Calculated properties

Within harmonic transition-state theory on r2SCAN+rVV10//rev-vdW-DF2, the reaction (CH3)3CNH2* → CH3C(CH2)(CH3)NH2* + H* on W(110) (remark: the same calculation in rev-vdW-DF2 missed its lab check on barriers) is found to have a log10(k$_f$/s⁻¹) at 200 °C of 7.4, a log10(k$_f$/s⁻¹) at 300 °C of 8.2, a log10(k$_f$/s⁻¹) at 400 °C of 8.8, a common logarithm of the rate constant of the back reaction in s⁻¹ per site, at 300 °C and unit coverages of 0.9 and a log10 of the reactive uptake coefficient per gas-surface collision at T = 300 °C of 0.0. the reaction Ta((CH3)3CN)(N(CH3)2)3* → Ta((CH3)3CN)(CH3NCH2)(N(CH3)2)2* + H* on Si-terminated TaSi2(10-12) was studied in RPBE//rev-vdW-DF2 (remark: the reactant is unbound in this method, so this means little), where its E$_{TS}$ − E$_{IS}$, with the adsorbed reactant as initial state equals 1.67 eV. a substitutional P atom in the top layer of Ir(111) was studied in rev-vdW-DF2, where its Δz of P from the topmost clean-surface atoms (positive outward) equals 0.00 Å, its P off-centering distance equals 0.47 Å, its d$_{min}$(P–Ir) equals 2.44 Å, its Bader effective charge of P equals 0.09 e and its maximum host-atom displacement equals 0.18 Å. PCl⁺ formation from gas-phase POCl (e⁻ + POCl → PCl⁺ + O + 2e⁻) was studied in ωB97M-V//ωB97X-D3(BJ) (remark: not checked against measurements), where its thermochemical threshold E$_{th}$(0 K) equals 15.65 eV. HfCl4 adsorbed on fluorinated MgO(111), with 13.1 bridging F per nm² (non-dissociative adsorption, θ = 1.09 nm⁻²) was studied in r2SCAN+rVV10, where its energy cost of deforming the surface to its adsorbed geometry equals 0.00 eV, its adsorbate distortion energy equals 0.00 eV, its interaction energy of adsorbate and substrate frozen in their adsorbed geometries equals -0.38 eV, its nonlocal dispersion component of E$_{ads}$ equals -0.29 eV, its zero-point energy change upon adsorption (ΔZPE) equals 0.01 eV and its ω$_{max}$ of the adsorbate (harmonic) equals 399 cm^-1. the isolated neutral Si–Y diatomic system (lowest state identified, atoms colliding head-on, vs. initial relative kinetic energy) was studied in scalar-relativistic r2SCAN (remark: not checked against measurements), where its r$_{min}$ at 1 eV equals 1.858 Å, its r$_{min}$ at 3 eV equals 1.756 Å, its r$_{min}$ at 10 eV equals 1.552 Å, its r$_{min}$ at 30 eV equals 1.312 Å, its r$_{min}$ at 100 eV equals 1.029 Å and its r$_{min}$ at 300 eV equals 0.752 Å. Within r2SCAN+rVV10, oxygen-deficient ferroelectric o-phase HfO$_2$ (Pca2_1), uncompensated, O-site vacancy fraction 1.56% (uniform switching with interconversion of polar and spacer layers, Hf$_{32}$O$_{63}$ supercell, no external stress) (remark: not checked against measurements) is found to have an energy difference between the reversed and initial states at fixed dopant positions of 8.3 meV per formula unit and a P$_s$ along c (ΔP/2) of 54.5 μC/cm2. the gas-phase dissociative electron attachment e⁻ + SnH2(NMe2) → SnH2⁻ + NMe2 was studied in r2SCAN-D4//ωB97X-D3(BJ) (remark: not checked against measurements), where its thermochemical threshold E$_{th}$(0 K) equals 0.28 eV. Within LAK on r2SCAN geometries, an O atom (bonded to 3 In and 1 Zn; 2.71 Å from the defect) at an O vacancy holding one H (charge -1; as H on metal; the missing O was bonded to 2 In and 2 Zn; nearest metals In at 1.5 Å, In at 2.1 Å, Zn at 2.5 Å, Zn at 2.6 Å and Ga at 3.9 Å) in low-density a-InGaZnO$_4$ model with ρ = 5.24 g·cm⁻³ (remark: such values missed their lab check; a learned potential made the glass; metals trap two of the electrons, and in HSE06 such forms are almost never as stable as charge +1) is found to have a nuclear quadrupole coupling constant C_Q of ¹⁷O of -2.35 MHz. an isolated pair of neutral Rh and Hg atoms (lowest electronic state found, relative to the separate atoms) was studied in scalar-relativistic MP2 (remark: not checked against measurements), where its interatomic potential energy U(r) at r = 1.5 Å equals 33.11 eV, its interatomic potential energy U(r) at r = 1.6 Å equals 21.02 eV, its interatomic potential energy U(r) at r = 1.8 Å equals 8.043 eV, its interatomic potential energy U(r) at r = 2 Å equals 2.425 eV, its interatomic potential energy U(r) at r = 2.2 Å equals 0.066 eV and its interatomic potential energy U(r) at r = 2.4 Å equals -0.663 eV. gaseous MnMe(CO)2 (name: dicarbonyl(methyl)manganese) was studied in PBE0-D3(BJ)//ωB97X-D3(BJ) (remark: not checked against measurements), where its ionization energy without geometry relaxation equals 7.08 eV, its IP_ad equals 6.63 eV, its vertical electron affinity (VEA) equals 0.99 eV, its adiabatic EA equals 1.37 eV and its vertical electron detachment energy of the anion equals 1.81 eV. the gas-phase dissociation ICN → CI + N (parent molecule: cyanogen iodide) was studied in ωB97M-V//ωB97X-D3(BJ) (remark: not checked against measurements), where its bond cleavage energy at 0 K equals 8.39 eV. Within r2SCAN+rVV10, Ru grown pseudomorphically on fcc Co(100) (coverage of 1 monolayer) is found to have a work function Φ of 5.23 eV, a nearest-neighbor distance from the first layer to substrate Co of 2.60 Å, a Bader partial charge per atom in the first layer of -0.13 e, a surface-layer spin moment per atom, magnitude, from Hirshfeld analysis of 0.49 Bohr magnetons and a top-layer ε$_d$ relative to E$_F$ of -1.79 eV. orthorhombic LuSi (Cmcm) was studied in RPBE + defect scattering theory (remark: not checked against measurements; this defect holds the excess only below a site fraction of about 4e-10 at 400 °C), where its Δρ$_0$ per at.% excess Si, Lu-vacancy-compensated, dilute limit equals 82.0 micro-ohm cm. Within r²SCAN, a P$_b$-type Ge dangling bond (•Ge≡Ge3) near the interface between Ge(001) and nitrided GeO$_2$ (0.9 Å into the Ge from interface 1, total charge 0, reaction: Ge• + H2 → Ge-H + H) (remark: one path at one site in one model; the released atom ends up bonded, not free; an end point may not be fully relaxed; not checked against measurements) is found to have an E$_{IS}$ relative to neutral DB + H$_2$(g) of 0.26 eV and a reaction energy from isolated reactants to isolated products of 1.63 eV. A surface Ti atom (bonded to 5 N, and to O of the adsorbate; 0.1 Å below the adsorbate-free surface's top heavy atom) beside intact adsorbed EtCOOH on bare, unpassivated (100) TiN (coverage = 0.86/nm2) was studied in PBEsol ΔSCF on r2SCAN+rVV10 geometries (remark: its lab check passed, but had no case like this; at best metastable, as a reacted form is lower), where its E$_B$(Ti 2p3/2) − E$_B$(substrate Ti 2p3/2) equals 0.16 eV. the reaction Al(Me-amd)* → Al* + Me-amd* on Rh(111) (Me-amd: N,N'-dimethylacetamidinate) was studied in harmonic transition-state theory on RPBE//rev-vdW-DF2, where its log10(k$_f$/s⁻¹) at 200 °C equals -6.9, its log10(k$_f$/s⁻¹) at 300 °C equals -3.9, its log10(k$_f$/s⁻¹) at 400 °C equals -1.8 and its common logarithm of the rate constant of the back reaction in s⁻¹ per site, at 300 °C and unit coverages equals 9.7. Bis(ethylcyclopentadienyl)ruthenium adsorbed on a full inhibitor layer of CF3COOH (bound by CF3COOH → C2O2F3* + ½ H2; 6.3 per nm²), less one molecule per cell, on bare Ru(0001) slab (supercell area of 1.57 nm²) was studied in optB88-vdW//r2SCAN+rVV10 (remark: not checked against measurements; the inhibitors move aside, over an unknown barrier), where its molecular adsorption energy (negative if bound) equals -1.20 eV. Within scalar-relativistic r2SCAN, the isolated neutral N–Rh diatomic system (lowest-energy electronic state found) is found to have a relative energy E$_{rel}$ of the second-lowest vs. the lowest electronic configuration found at 1.1 Å of 0.71 eV, a relative energy E$_{rel}$ of the second-lowest vs. the lowest electronic configuration found at 1.2 Å of 0.47 eV, a relative energy E$_{rel}$ of the second-lowest vs. the lowest electronic configuration found at 1.3 Å of 0.19 eV, a relative energy E$_{rel}$ of the second-lowest vs. the lowest electronic configuration found at 1.4 Å of 0.07 eV and a relative energy E$_{rel}$ of the second-lowest vs. the lowest electronic configuration found at 1.5 Å of 0.28 eV. Within transition-state theory on ωB97M-V//r2SCAN+rVV10, tricarbonyl(trimethylenemethane)ruthenium adsorbed on a-Al$_2$O$_3$ with an OH site density of 7.2 sites/nm² (1.11 nm² supercell, gas pressure 10 Pa) (remark: not checked against measurements; one patch of a glass that a learned potential made; the slab has a lower form) is found to have a log10(equilibrium coverage) of the molecularly adsorbed species at 250 °C, as a fraction of sites and with reactions neglected of -6.6. Within harmonic transition-state theory on rev-vdW-DF2, the reaction BOCH(CH2N(CH3)2)(CH3)* → dmap* + B* on Ni(111) (dmap: 1-dimethylamino-2-propoxide) (remark: this method missed its lab check on barriers) is found to have a log10(k$_f$/s⁻¹) at 200 °C of -11.8, a log10(k$_f$/s⁻¹) at 300 °C of -7.5, a log10(k$_f$/s⁻¹) at 400 °C of -4.5 and a common logarithm of the rate constant of the back reaction in s⁻¹ per site, at 300 °C and unit coverages of 4.5. Within transition-state theory with Eckart tunneling on ωB97M-V//ωB97X-D3(BJ) (ωB97X-V for some structures), the gas-phase silylation reaction MoCl$_5$ + SiH$_4$ → Mo(SiH$_3$)Cl$_4$ + HCl (remark: not checked against measurements) is found to have a log10(k$_∞$/k$_{coll}$) at 100 °C of -15.8, a log10(k$_∞$/k$_{coll}$) at 200 °C of -13.4, a log10(k$_∞$/k$_{coll}$) at 300 °C of -11.7 and a log10(k$_∞$/k$_{coll}$) at 400 °C of -10.5. fragmentation of the vapor-phase tetrahydrofuran adduct AlH$_3$·THF on electron capture into a neutral hydrogen atom and [AlH$_2$·THF]⁻ (a cluster of weakly bound fragments) (thf: tetrahydrofuran) was studied in PBE0-D3(BJ)//ωB97X-D3(BJ) (remark: not checked against measurements), where its thermochemical threshold E$_{th}$(0 K) equals 3.14 eV. Interstitial O in beta-Ga2O3 (C2/m) (charge +1, spin 1/2, about C1 symmetry) was studied in r2SCAN on HSE06 geometries, where its sum of Ga atomic spin populations equals -0.01 electrons and its sum of O atomic spin populations equals 1.01 electrons. Mg at the Σ11 (113)[1-10] symmetric tilt grain boundary in fcc Cu (substituting for Cu, 3.14 solute atoms per nm²) was studied in r²SCAN, where its shortest Mg–Cu interatomic distance equals 2.57 Å, its Bader charge of the Mg solute equals 1.59 e and its Δδ$_n$ (normal expansion, relative to clean GB) equals 0.13 Å. Within ωB97M-V//ωB97X-D3(BJ), gaseous Nb(NtBu)Br (name: bromo(tert-butylimido)niobium) is found to have a lowest-energy spin multiplicity of 3. Mo(CO)6 adsorbed on a full inhibitor layer of aniline (bound by aniline → C6H6N* + ½ H2; 2.6 per nm²) on bare Mo(110) (1.54 nm² cell) was studied in transition-state theory on r2SCAN+rVV10 (remark: not checked against measurements; with estimated vibrations), where its Arrhenius activation energy of molecular desorption at 250 °C equals 0.42 eV, its log10 of the desorption prefactor of the molecularly adsorbed species in s⁻¹ at 250 °C equals 16.4, its log10(k$_{des}$/s⁻¹) for molecular desorption at 150 °C equals 11.4, its log10(k$_{des}$/s⁻¹) for molecular desorption at 250 °C equals 12.4 and its log10(k$_{des}$/s⁻¹) for molecular desorption at 350 °C equals 13.0. an isolated pair of neutral F and S atoms (lowest electronic state found, classical scattering by the repulsive part of the potential, by centre-of-mass energy) was studied in scalar-relativistic MP2 (remark: not checked against measurements), where its transport cross section at 100 eV equals 2.05 Å², its transport cross section at 300 eV equals 1.23 Å², its transport cross section at 1000 eV equals 0.526 Å² and its transport cross section at 3000 eV equals 0.210 Å². Within B2GP-PLYP-D3(BJ)//ωB97X-D3(BJ), Pt(PF$_3$)$_3$(g) dissociating to Pt(PF$_3$)$_2$(g) and PF$_3$(g) (remark: not checked against measurements) is found to have a bond cleavage energy at 0 K of 1.42 eV. Within ωB97M-V without VV10//ωB97X-D3(BJ), gaseous BH(OH) (name: hydrido(hydroxo)boron) (remark: not checked against measurements) is found to have an electronic contribution to the mean static polarizability of 3.74 Å³. An In atom (bonded to 6 O; 3.98 Å from the defect) at interstitial H (charge -1; as H on metal; nearest metals Zn at 1.6 Å, In at 2.0 Å, In at 3.3 Å, Ga at 3.4 Å and In at 3.6 Å) in amorphous In-Ga-Zn oxide (In:Ga:Zn = 2:2:1) was studied in LAK on r2SCAN geometries (remark: such values missed their lab check, which had only other elements; a learned potential made the glass; usually not the lowest form at this charge; includes a lasting rearrangement of the glass; the sign means little, as η is near 1), where its indium-115 quadrupolar coupling C_Q equals 148 MHz. the transition state of the gas-phase reaction HN(CH3)2 + SiF(OSiH3)3 → HF + Si(OSiH3)3(N(CH3)2) (singlet path; second reactant: a molecular model of a fluoride; surface modeled: silica) was studied in ωB97X-D3(BJ), where its breaking H–N bond length equals 1.10 Å, its Mayer bond order of the breaking H–N bond equals 0.71, its breaking Si–F bond length equals 2.57 Å, its Mayer bond order of the breaking Si–F bond equals 0.17, its distance between the H and F atoms of the bond being made equals 1.40 Å and its BO_Mayer(H–F) of the forming bond equals 0.27.